DFT results

| formula | space group | case | method | remark | ¹H principal hyperfine coupling constant (smallest in magnitude) [MHz] | median-magnitude eigenvalue of A(¹H) [MHz] | ¹H principal hyperfine coupling constant (largest in magnitude) [MHz] |
|---|---|---|---|---|---|---|---|
| zinc-blende boron nitride | - | substitutional beryllium on the boron site adjacent to a hydrogen interstitial, charge -1, spin 1/2, about C3v symmetry, nucleus: H with 1 Be at 1.49 Å and 3 B at 1.62 Å, part of the defect and with the most spin | HSE | this charge is never the stable one | 1278 | 1278 | 1283 |
| gallium(III) phosphide | - | substitutional cadmium on the gallium site adjacent to a hydrogen interstitial, charge -1, spin 1/2, about C3v symmetry, nucleus: H with 1 P at 1.51 Å, part of the defect and with the most spin | HSE | this charge is never the stable one | 315 | 315 | 318 |
| zircon-type hafnium orthosilicate | - | antisite silicon on the hafnium sublattice adjacent to a hydrogen interstitial, charge +2, spin 1/2, about C1 symmetry, nucleus: H with 1 O at 0.98 Å, part of the defect, 2.79 Å from the atom with the most spin | HSE | - | -1.87 | -3.36 | 5.48 |
| cubic yttria | Ia-3 | hydrogen interstitial adjacent to a hydrogen interstitial, charge +1, spin 1/2, about C1 symmetry, nucleus: H with 1 O at 0.99 Å and 3 Y at 2.33 to 2.68 Å, part of the defect, 4.67 Å from the atom with the most spin | HSE | this charge is never the stable one | -0.63 | -0.93 | 1.36 |